DFT results

* CdGaMgPt (P-3m1, no. 164), (01-12) surface: r2SCAN meta-GGA workfunction 3.95 eV
* Gd3Ir (Pnma, no. 62), (021) surface: r2SCAN+rVV10 workfunction 3.23 eV
* Al2CuRh (Cmme, no. 67), (221) surface: r2SCAN meta-GGA workfunction 4.37 eV
* double perovskite Ba2NaO6Os, (110) surface: r2SCAN meta-GGA workfunction 4.00 eV
* NiRuSbTe3 (P21), (001) surface: r2SCAN meta-GGA workfunction 4.86 eV
* In2NSr4 (I41/amd, no. 141), (100) surface: r2SCAN meta-GGA workfunction 2.74 eV
* Au8Ba3Pt7 (Cmmm, no. 65), (010) surface: r2SCAN meta-GGA workfunction 3.94 eV
* HfSbTi (I4/mmm, no. 139), (001) surface: r2SCAN meta-GGA workfunction 3.24 eV
* antiperovskite GaNNi3, (111) surface, no spin: r2SCAN meta-GGA workfunction 5.28 eV
* RhSe3Y4 (Cmcm, no. 63), (110) surface: r2SCAN meta-GGA workfunction 3.85 eV
* Al5Co4Mn (P4/m, no. 83), (130) surface: r2SCAN meta-GGA workfunction 4.65 eV
* AgBr8C4Hf8 (P-3m1, no. 164), (0001) surface: DFT (PBEsol) workfunction 3.90 eV
* La3OSi2 (C2/c, no. 15), (111) surface: r2SCAN meta-GGA workfunction 2.41 eV
* Cu5Sn4Sb2 (P-3m1), (0001) surface: r2SCAN+rVV10 workfunction 4.76 eV
* Sc2Pd6B (R-3m), (11-20) surface: r2SCAN meta-GGA workfunction 4.52 eV
* Au3Y (Cmcm, no. 63), (131) surface: r2SCAN meta-GGA workfunction 4.05 eV
* AlB2-type B2Hf, (11-22) surface: r2SCAN meta-GGA workfunction 3.92 eV [experiment: B2Hf (P6/mmm): work function 3.5 eV (thermionic emission)]
* N10Si2Ta2Ti5 (R-3m, no. 166), (0001) surface: r2SCAN meta-GGA workfunction 5.61 eV
* ZrNbGe (P4/nmm), (112) surface: r2SCAN meta-GGA workfunction 3.80 eV
* Cu2Ni9Ru (P-3m1, no. 164), (0001) surface: r2SCAN meta-GGA workfunction 4.86 eV
* CsCl-type ReTi, (310) surface: DFT (PBEsol) workfunction 3.89 eV
* Bi4InMg5 (P-3m1, no. 164), (0001) surface: r2SCAN+rVV10 workfunction 4.53 eV
* Ir2Sn2Sb (P63/mmc), (10-11) surface: r2SCAN meta-GGA workfunction 4.73 eV
* B32BrCu2Li6Ti12 (R-3m, no. 166), (0001) surface: r2SCAN meta-GGA workfunction 4.14 eV
* Ga2Ho (Imma, no. 74), (001) surface: r2SCAN meta-GGA workfunction 2.94 eV
* B6Nd2Re3 (C2/c, no. 15), (11-1) surface: r2SCAN meta-GGA workfunction 3.37 eV
* AlCuLiPt4Zn (P4/mmm, no. 123), (001) surface: DFT (PBEsol) workfunction 3.65 eV
* Au2K (P6/mmm, no. 191), (0001) surface: r2SCAN+rVV10 workfunction 1.67 eV
* FePd3 (P4/mmm), (102) surface: r2SCAN meta-GGA workfunction 4.87 eV
* Al3Ni (C2/m, no. 12), (11-3) surface, no spin: r2SCAN meta-GGA workfunction 4.48 eV
* ErScNi (P-62m), (30-32) surface, no spin: r2SCAN meta-GGA workfunction 3.25 eV
* La2Pd6Si (R-3m, no. 166), (10-11) surface: r2SCAN meta-GGA workfunction 3.71 eV